Calculated properties

aqueous conversion of [Zn(C2H3O2)3(H2O)3]⁻ (octahedral, singlet, ligand bound by 3 carboxyl O) to [Zn(C2H3O2)3]⁻ (octahedral, singlet, ligand bound by 6 carboxyl O), balanced by liquid water; ligand, in any protonation state: acetate by LC-ωPBE-D3(BJ)/SMD//B3LYP-D4 with no outer waters (remark: not checked against measurements) → standard free energy change ΔG° at 25 °C -27.2 kJ/mol
the aqueous conversion of [Sc(C2HO4)(H2O)5]²⁺ (distorted pentagonal bipyramidal, singlet, ligand bound by 2 carboxyl O, protonated at carboxyl O) to [Sc(C2HO4)(H2O)6]²⁺ (square antiprismatic, singlet, ligand bound by 2 carboxyl O, protonated at carboxyl O), balanced by liquid water; ligand, in any protonation state: oxalate by ωB97M-V/SMD//B3LYP-D4 with no outer waters (remark: not checked against measurements) → standard free energy change ΔG° at 25 °C 9.2 kJ/mol
the aqueous conversion of [Ce(P2O7)(H2O)6]⁻ (square antiprismatic, doublet, ligand bound by 2 phosphoryl O) to [Ce(P2O7)(H2O)5]⁻ (capped octahedral, doublet, ligand bound by 2 phosphoryl O), balanced by liquid water; ligand, in any protonation state: pyrophosphate by PBE0-D3(BJ)/SMD//B3LYP-D4 with no outer waters (remark: not checked against measurements) → standard free energy change ΔG° at 25 °C -1.8 kJ/mol
aqueous conversion of [Zn(C2H2N3)(C2H3N3)(H2O)4]⁺ (octahedral, singlet, ligand bound by 2 ring N, protonated at ring N) to [Zn(C2H2N3)(C2H3N3)(H2O)3]⁺ (trigonal bipyramidal, singlet, ligand bound by 2 ring N, protonated at ring N), balanced by liquid water; ligand, in any protonation state: 1,2,4-triazole by ωB97M-V/SMD//B3LYP-D4 with no outer waters (remark: not checked against measurements) → standard free energy change ΔG° at 25 °C -4.0 kJ/mol
aqueous conversion of [Sn(C3H2O4)2(H2O)2] (octahedral, singlet, ligand bound by 4 carboxyl O) to [Sn(C3H2O4)(C3H3O4)(OH)(H2O)] (octahedral, singlet, ligand bound by 4 carboxyl O, protonated at carboxyl O), balanced by liquid water; ligand, in any protonation state: malonate by LC-ωPBE-D3(BJ)/SMD//B3LYP-D4 with no outer waters (remark: not checked against measurements) → standard free energy change ΔG° at 25 °C 6.4 kJ/mol
aqueous conversion of [La(C3H2O4)2(H2O)7]⁻ (tricapped trigonal prismatic, singlet, ligand bound by 2 carboxyl O) to [La(C3H2O4)2(H2O)6]⁻ (tricapped trigonal prismatic, singlet, ligand bound by 3 carboxyl O), balanced by liquid water; ligand, in any protonation state: malonate by r2SCAN-D4/SMD//B3LYP-D4 with no outer waters (remark: not checked against measurements) → standard free energy change ΔG° at 25 °C 2.0 kJ/mol
the aqueous conversion of [Ga(C3H4N2)2(OH)(H2O)3]²⁺ (octahedral, singlet, ligand bound by 2 ring N, protonated at ring N ×2) to [Ga(C3H4N2)2(OH)(H2O)2]²⁺ (trigonal bipyramidal, singlet, ligand bound by 2 ring N, protonated at ring N ×2), balanced by liquid water; ligand, in any protonation state: pyrazole by PBE0-D3(BJ)/SMD//B3LYP-D4 with no outer waters (remark: not checked against measurements) → standard free energy change ΔG° at 25 °C 8.8 kJ/mol
the aqueous conversion of [CeF4(OH)(H2O)2]⁻ (pentagonal bipyramidal, singlet) to [CeF4(OH)(H2O)]⁻ (octahedral, singlet), balanced by liquid water by ωB97M-V/SMD//B3LYP-D4 with 12 explicit outer waters and a learned potential's vibrations (remark: not checked against measurements; unsure by about 10 kJ/mol) → standard free energy change ΔG° at 25 °C 12.0 kJ/mol
aqueous conversion of [Mg(C4H5O6)(H2O)5]⁺ (octahedral, singlet, ligand bound by 1 carboxyl O, protonated at alcohol O ×2 and carboxyl O) to [Mg(C4H5O6)(H2O)4]⁺ (octahedral, singlet, ligand bound by 1 alcohol OH and 1 carboxyl O, protonated at alcohol O, carboxyl O and coordinated alcohol O), balanced by liquid water; ligand, in any protonation state: L-tartrate by PBE0-D3(BJ)/SMD//B3LYP-D4 with no outer waters (remark: not checked against measurements) → standard free energy change ΔG° at 25 °C -2.9 kJ/mol
aqueous conversion of [Pb(C2H5O7P2)(H2O)3]⁻ (roughly square pyramidal, singlet, ligand bound by 2 phosphoryl O, protonated at alcohol O and phosphoryl O) to [Pb(C2H5O7P2)(H2O)]⁻ (seesaw, singlet, ligand bound by 3 phosphoryl O, protonated at alcohol O and phosphoryl O), balanced by liquid water; ligand, in any protonation state: 1-hydroxyethane-1,1-diphosphonate by PBE0-D3(BJ)/SMD//B3LYP-D4 with no outer waters (remark: not checked against measurements) → standard free energy change ΔG° at 25 °C -25.0 kJ/mol
the aqueous conversion of [Zr(C2H4NO2)(C2H5NO2)(OH)(H2O)3]²⁺ (pentagonal bipyramidal, singlet, ligand bound by 1 amine N and 2 carboxyl O, protonated at amine N) to [Zr(C2H5NO2)2(OH)2(H2O)3]²⁺ (dodecahedral, singlet, ligand bound by 3 carboxyl O, protonated at amine N ×2), balanced by liquid water; ligand, in any protonation state: glycinate by ωB97M-V/SMD//B3LYP-D4 with 12 explicit outer waters and a learned potential's vibrations (remark: not checked against measurements; unsure by about 10 kJ/mol) → standard free energy change ΔG° at 25 °C 20.0 kJ/mol
aqueous conversion of [Ce(C3H2O4)2(OH)(H2O)2]²⁻ (distorted pentagonal bipyramidal, doublet, ligand bound by 4 carboxyl O) to [Ce(C3H2O4)2(OH)(H2O)]²⁻ (octahedral, doublet, ligand bound by 4 carboxyl O), balanced by liquid water; ligand, in any protonation state: malonate by LC-ωPBE-D3(BJ)/SMD//B3LYP-D4 with no outer waters (remark: not checked against measurements) → standard free energy change ΔG° at 25 °C -7.4 kJ/mol
aqueous conversion of [Al(C2H4NO2)(H2O)4]²⁺ (octahedral, singlet, ligand bound by 1 amine N and 1 carboxyl O) to [Al(C2H5NO2)(OH)(H2O)4]²⁺ (octahedral, singlet, ligand bound by 1 carboxyl O, protonated at amine N), balanced by liquid water; ligand, in any protonation state: glycinate by ωB97M-V/SMD//B3LYP-D4 with no outer waters (remark: not checked against measurements) → standard free energy change ΔG° at 25 °C 2.6 kJ/mol
aqueous conversion of [Ce(C5H7O2)(H2O)6]³⁺ (square antiprismatic, singlet, ligand bound by 2 carbonyl O) to [Ce(C5H7O2)(H2O)8]³⁺ (bicapped square antiprismatic, singlet, ligand bound by 2 carbonyl O), balanced by liquid water; ligand, in any protonation state: acetylacetonate by LC-ωPBE-D3(BJ)/SMD//B3LYP-D4 with no outer waters (remark: not checked against measurements) → standard free energy change ΔG° at 25 °C 47.2 kJ/mol
aqueous conversion of [Sn(C6H4O2)2(H2O)2] (octahedral, singlet, ligand bound by 4 phenolic O) to [Sn(C6H4O2)(C6H5O2)(OH)(H2O)2] (octahedral, singlet, ligand bound by 3 phenolic O, protonated at phenolic O), balanced by liquid water; ligand, in any protonation state: catecholate by ωB97M-V/SMD//B3LYP-D4 with 12 explicit outer waters and a learned potential's vibrations (remark: not checked against measurements; unsure by about 10 kJ/mol) → standard free energy change ΔG° at 25 °C 21.0 kJ/mol
aqueous conversion of [WO2(C6H5O)(OH)2]⁻ (trigonal bipyramidal, singlet, ligand bound by 1 phenolic O) to [WO2(C6H5O)(OH)2(H2O)]⁻ (octahedral, singlet, ligand bound by 1 phenolic O), balanced by liquid water; ligand, in any protonation state: phenolate by LC-ωPBE-D3(BJ)/SMD//B3LYP-D4 with no outer waters (remark: not checked against measurements) → standard free energy change ΔG° at 25 °C 13.4 kJ/mol
aqueous conversion of [Mo(C2H3O2)(OH)3(H2O)2] (distorted octahedral, triplet, ligand bound by 1 carboxyl O) to [Mo(C2H3O2)(OH)3(H2O)] (trigonal bipyramidal, triplet, ligand bound by 1 carboxyl O), balanced by liquid water; ligand, in any protonation state: acetate by ωB97M-V/SMD//B3LYP-D4 with no outer waters (remark: not checked against measurements) → standard free energy change ΔG° at 25 °C 0.0 kJ/mol
aqueous conversion of [WF(OH)3(H2O)2] (distorted octahedral, triplet) to [WOF(OH)(H2O)3] (octahedral, singlet), balancing H2O in the liquid state by PBE0-D3(BJ)/SMD//B3LYP-D4 with no outer waters (remark: not checked against measurements) → standard free energy change ΔG° at 25 °C 51.6 kJ/mol
aqueous conversion of [Ca(NO3)(OH)(H2O)5] (distorted pentagonal bipyramidal, singlet, ligand bound by 1 O) to [Ca(NO3)(OH)(H2O)4] (capped trigonal prismatic, singlet, ligand bound by 2 O), balanced by liquid water; ligand, in any protonation state: nitrate by PBE0-D3(BJ)/SMD//B3LYP-D4 with no outer waters (remark: not checked against measurements) → standard free energy change ΔG° at 25 °C 0.0 kJ/mol
aqueous conversion of [Y(C3H2O4)(OH)(H2O)4] (pentagonal bipyramidal, singlet, ligand bound by 2 carboxyl O) to [Y(C3H2O4)(OH)(H2O)5] (dodecahedral, singlet, ligand bound by 2 carboxyl O), balanced by liquid water; ligand, in any protonation state: malonate by r2SCAN-D4/SMD//B3LYP-D4 with no outer waters (remark: not checked against measurements) → standard free energy change ΔG° at 25 °C 10.0 kJ/mol
aqueous conversion of [HfCl3(H2O)4]⁺ (pentagonal bipyramidal, singlet) to [HfCl3(H2O)3]⁺ (octahedral, singlet), balancing H2O in the liquid state by r2SCAN-D4/SMD//B3LYP-D4 with no outer waters (remark: not checked against measurements) → standard free energy change ΔG° at 25 °C 5.8 kJ/mol
aqueous conversion of [Mo(HPO4)(H2O)5]⁺ (octahedral, quartet, ligand bound by 1 phosphoryl O, protonated at phosphoryl O) to [Mo(H2PO4)(OH)(H2O)4]⁺ (octahedral, quartet, ligand bound by 1 phosphoryl O, protonated at phosphoryl O ×2), balanced by liquid water; ligand, in any protonation state: phosphate by ωB97M-V/SMD//B3LYP-D4 with no outer waters (remark: not checked against measurements) → standard free energy change ΔG° at 25 °C -0.4 kJ/mol
aqueous conversion of [Hf(C2H3NO2)(OH)4]²⁻ (distorted octahedral, singlet, ligand bound by 1 O on N and 1 carbonyl O) to [Hf(C2H4NO2)(OH)5]²⁻ (octahedral, singlet, ligand bound by 1 O on N, protonated at amide N), balanced by liquid water; ligand, in any protonation state: acetohydroxamate by PBE0-D3(BJ)/SMD//B3LYP-D4 with no outer waters (remark: not checked against measurements) → standard free energy change ΔG° at 25 °C 8.7 kJ/mol
aqueous conversion of [Ta(C6H4O2)2(OH)2]⁻ (distorted octahedral, singlet, ligand bound by 4 phenolic O) to [Ta(C6H4O2)2(OH)2(H2O)]⁻ (pentagonal bipyramidal, singlet, ligand bound by 4 phenolic O), balanced by liquid water; ligand, in any protonation state: catecholate by LC-ωPBE-D3(BJ)/SMD//B3LYP-D4 with no outer waters (remark: not checked against measurements) → standard free energy change ΔG° at 25 °C 32.1 kJ/mol
aqueous conversion of [Cd(C2H3O2)2(H2O)3] (distorted octahedral, singlet, ligand bound by 3 carboxyl O) to [Cd(C2H3O2)2(H2O)2] (octahedral, singlet, ligand bound by 4 carboxyl O), balanced by liquid water; ligand, in any protonation state: acetate by ωB97M-V/SMD//B3LYP-D4 with no outer waters (remark: not checked against measurements) → standard free energy change ΔG° at 25 °C -4.0 kJ/mol
aqueous conversion of [Ti(C4H4O6)(H2O)4]⁺ (octahedral, doublet, ligand bound by 1 alcohol O and 1 carboxyl O, protonated at alcohol O and carboxyl O) to [Ti(C4H5O6)(OH)(H2O)4]⁺ (octahedral, doublet, ligand bound by 1 carboxyl O, protonated at alcohol O ×2 and carboxyl O), balanced by liquid water; ligand, in any protonation state: L-tartrate by PBE0-D3(BJ)/SMD//B3LYP-D4 with no outer waters (remark: not checked against measurements) → standard free energy change ΔG° at 25 °C 23.9 kJ/mol
aqueous conversion of [Zr(H3SiO4)2(H2O)6]²⁺ (dodecahedral, singlet, ligand bound by 2 O, protonated at O ×6) to [Zr(H3SiO4)2(H2O)4]²⁺ (octahedral, singlet, ligand bound by 2 O, protonated at O ×6), balanced by liquid water; ligand, in any protonation state: silicate by ωB97M-V/SMD//B3LYP-D4 with no outer waters (remark: not checked against measurements) → standard free energy change ΔG° at 25 °C 1.1 kJ/mol
aqueous conversion of [Mg(C6H4O2)(OH)(H2O)2]⁻ (trigonal bipyramidal, singlet, ligand bound by 2 phenolic O) to [Mg(C6H4O2)(OH)(H2O)]⁻ (tetrahedral, singlet, ligand bound by 2 phenolic O), balanced by liquid water; ligand, in any protonation state: catecholate by LC-ωPBE-D3(BJ)/SMD//B3LYP-D4 with no outer waters (remark: not checked against measurements) → standard free energy change ΔG° at 25 °C 0.3 kJ/mol
aqueous conversion of [MoOCl2(OH)3]²⁻ (distorted octahedral, doublet) to [MoO2Cl2(OH)]²⁻ (trigonal bipyramidal, doublet), balancing H2O in the liquid state by r2SCAN-D4/SMD//B3LYP-D4 with no outer waters (remark: not checked against measurements) → standard free energy change ΔG° at 25 °C -7.5 kJ/mol
aqueous conversion of [Ti(H3SiO4)2(OH)3(H2O)]⁻ (octahedral, singlet, ligand bound by 2 O, protonated at O ×6) to [Ti(H3SiO4)2(OH)3]⁻ (trigonal bipyramidal, singlet, ligand bound by 2 O, protonated at O ×6), balanced by liquid water; ligand, in any protonation state: silicate by LC-ωPBE-D3(BJ)/SMD//B3LYP-D4 with no outer waters (remark: not checked against measurements) → standard free energy change ΔG° at 25 °C -10.4 kJ/mol
aqueous conversion of [Cd(C4H4O6)(OH)(H2O)2]⁻ (distorted octahedral, singlet, ligand bound by 2 alcohol OH and 1 carboxyl O, protonated at coordinated alcohol O ×2) to [Cd(C4H4O6)(OH)(H2O)]⁻ (tetrahedral, singlet, ligand bound by 1 alcohol OH and 1 carboxyl O, protonated at alcohol O and coordinated alcohol O), balanced by liquid water; ligand, in any protonation state: L-tartrate by LC-ωPBE-D3(BJ)/SMD//B3LYP-D4 with no outer waters (remark: not checked against measurements) → standard free energy change ΔG° at 25 °C 2.7 kJ/mol
aqueous conversion of [Bi(C2H3O2)(OH)(H2O)4]⁺ (pentagonal pyramidal, singlet, ligand bound by 1 carboxyl O) to [Bi(C2H3O2)(OH)(H2O)3]⁺ (pentagonal pyramidal, singlet, ligand bound by 2 carboxyl O), balanced by liquid water; ligand, in any protonation state: acetate by LC-ωPBE-D3(BJ)/SMD//B3LYP-D4 with no outer waters (remark: not checked against measurements) → standard free energy change ΔG° at 25 °C -15.0 kJ/mol